Sr₂PdIn₂ (space group C2/m, no. 12); r²SCAN; nearest-neighbour bond length d(Pd–In) 2.73 Å; nearest-neighbour bond length d(Sr–Pd) 3.35 Å
Na₈As₂S (space group C2/m, no. 12); r²SCAN; nearest-neighbour bond length d(Na–S) 2.73 Å; nearest-neighbour bond length d(Na–As) 2.93 Å
CsAmNb₂O₇ (space group Pmc2₁, no. 26); r²SCAN; nearest-neighbour bond length d(Nb–O) 1.76 Å; nearest-neighbour bond length d(Am–O) 2.32 Å; nearest-neighbour bond length d(Cs–O) 3.02 Å
ZrZnGaAl (space group Pmmm); r²SCAN; nearest-neighbour bond length d(Zn–Al) 2.85 Å; nearest-neighbour bond length d(Zr–Ga) 2.85 Å